Within r2SCAN, Nb2Si (P6222) is found to have a ρ_calc of 7.26 g/cm^3, an energy above the convex hull of competing phases of 28 meV/atom, an E_coh per atom of 6.47 eV atom⁻¹ and a DOS at the Fermi level of 0.63 per eV per atom. Within r2SCAN, InCuBaS3 (Cmcm) is found to have an enthalpy of formation of -1.2 eV atom⁻¹. NbZr4N5 (I4/mmm) was studied in r2SCAN, where its cell volume per atom equals 12 Å3/atom. Within r2SCAN, Cu6AgO8 (Pmn21) is found to have an enthalpy of formation of -0.6 eV atom⁻¹.